According to r²SCAN+rVV10, a surface O atom (bonded to 3 Hf, and to Hf of the adsorbate; 1.5 Å below the adsorbate-free surface's top heavy atom) beside the adsorbed product of the step O-HfCl3* + H2O → O-HfCl2(OH)* + HCl (earlier: HfCl4 binds at O-H and loses Cl as HCl) on hydroxylated monoclinic HfO2(-111), with 2.3 terminal OH and 2.3 bridging OH per nm² (coverage 0.76 per nm²) (remark: the product may have lower forms) has a length of the shortest oxygen–hafnium bond of 2.13 angstrom, an O-Hf bond length (max) of 2.24 angstrom and a r(O_surf–Hf_ads) of 2.26 angstrom.